1. Rh$_2$AsBi (P2$_1$/c, #14), V$_\text{Bi}$[0] defect, 32-atom cell, from the pure elements: HSE06 hybrid DFT (remark: doubtful: it includes the strain energy of another functional's geometry) formation energy E$_f$ 2.1 eV